First-principles data

PBE gives zirconium rhodium bismuth antimonide (Zr2Rh2BiSb) [#160] (+1.5% strain along [0001], no Poisson relaxation) an energy relative to the unstrained structure of 2.801 meV/atom and an axial stress under uniaxial loading (tensile positive) of 2.905 GPa.
r2SCAN+D4 predicts that Mg2ZnO3 [P-3m1] (+1.6% uniaxial strain along [0001], other dimensions held) has a static ε_r of 14.2.
PBE gives MnGaGe [P4/nmm] (+1% biaxial strain in the (100) plane, other dimensions held) a mean nearest-neighbor separation of 2.544 Å, a shortest Ge–neighbor distance in the first coordination shell of 2.531 Å and a d_max from Ge to its first coordination shell of 2.804 Å.
MACE-MPA-0 (machine-learned potential) gives Ag2BiAsSnS6 [P312] an atomic volume of 22.5 Å3/atom.
r2SCAN predicts that ruthenium tungsten oxide (RuWO5) [#38] (+1.5% (010) biaxial strain) has a lattice constant a of 3.796 Å, a length of lattice vector b of 3.886 Å, a c-axis lattice parameter of 12.55 Å, a ρ_calc of 6.547 g/cm³, a mean nearest-neighbor separation of 1.893 Å and a shortest Ru–neighbor distance in the first coordination shell of 1.898 Å.
SCAN gives Al6P2As3Sb [#156] an electronic density of states near the Fermi level (within about 0.4 eV) of 0.272 states/eV per atom.
SevenNet-0 (machine-learned potential) gives intermetallic Fe2NiCu2 [#71] a min. optical phonon freq. at Γ (imag. as negative) of 76.81 cm^-1.
MS2 gives barium tin titanium oxide (Ba2SnTiO6) [#123] (pressure: 2 GPa) a reciprocal of the direction-averaged inverse hole effective mass of 1.437 m0.